Crystal & System & Method & Remark & Result \\
\hline
V_O with 2 added F near the a-HfO$_2$/a-InGa$_3$Zn$_2$O$_8$ interface & 0.1 Å into the amorphous HfO2 from interface 2 & r2SCAN & one site in one model; a metastable level in HSE06; the glass itself may hold the carrier; includes a wider rearrangement of the stack; the same calculation in HSE06 missed its lab check & transition level above valence band of amorphous InGa3Zn2O8 (+1/0) 0.26 eV \\
H_i near the a-Al$_2$O$_3$/a-InGa$_3$Zn$_2$O$_8$ interface & 3.0 Å into the amorphous InGa3Zn2O8 from interface 2, bonded to 1 O at charge +1, bonded to 1 Ga + 1 In at charge -1 & HSE06 & one site in one model; a metastable level; the glass itself may hold the carrier; not converged with the cell's size; this method missed its lab check & transition level above valence band of amorphous InGa3Zn2O8 (0/-1) 0.63 eV; transition level below conduction band of amorphous InGa3Zn2O8 (0/-1) 2.24 eV; transition level above valence band of amorphous Al2O3 (0/-1) 0.23 eV; transition level below conduction band of amorphous Al2O3 (0/-1) 5.20 eV \\